DFT results

compound  symmetry  system  theory  energy of adsorption of OH from the Heyd–Scuseria–Ernzerhof (HSE06) functional [eV]
Al2Mo3O12  Pbcn  (100) surface  the study of adsorption in HSE06 (starting from r²SCAN's structures)  2.37